First-principles data

When MgMnBi₂S₄Cl₂(010) (C2/m) (slab thickness = 5.7 Å) is calculated with hybrid DFT (HSE06) (remark: not the ground state), the calculated Eg is 1.66 eV. When the (11-20) surface of InGa3PAs3 (R3m) (10.1 Å film) is calculated with AM05, the electron affinity is 3.95 eV.